DFT results

At the DFT (PBEsol) level, MgNiAl2 (Cmcm, No. 63) shows an elastic Debye temperature of 474.1 K. According to DFT (PBEsol), Te3SeO8 (C2) has an elastic Debye temperature of 272.8 K. At the DFT (PBEsol) level, Al2NP (Pmn21) shows an elastic Debye temperature of 581.9 K. At the DFT (PBEsol) level, LaNi2BiC (Cmcm, No. 63) shows an elastic Debye temperature of 275.6 K. At the DFT (PBEsol) level, ZrTa2W (P4/mmm) shows an elastic Debye temperature of 195.5 K. At the vdW-DF-cx level, Ca2PtO4 (Pbam, No. 55) shows an elastic Debye temperature of 444.2 K. At the DFT (PBEsol) level, cotunnite (PbCl2) (Pnma, No. 62) (at 8 GPa) shows an elastic Debye temperature of 204.2 K. In experiments on PbCl2 (orthorhombic, Pnma) at ambient pressure, the Debye temperature is 148.7 K (298 K, from elastic constants, from Hill average velocities, Brillouin scattering elastic constants). At the DFT (PBEsol) level, LuInOSe2 (P4/nmm, No. 129) shows an elastic Debye temperature of 251.1 K. At the DFT (PBEsol) level, La2SbSe (P4/mmm) shows an elastic Debye temperature of 246.2 K. At the DFT (PBEsol) level, CsGaPH (P3m1, No. 156) shows an elastic Debye temperature of 281.1 K. At the DFT (PBEsol) level, AgGa4AlSe8 (P-42m, No. 111) shows an elastic Debye temperature of 225.3 K. At the DFT (PBEsol) level, TaNiSi (F-43m, No. 216) shows an elastic Debye temperature of 382.2 K.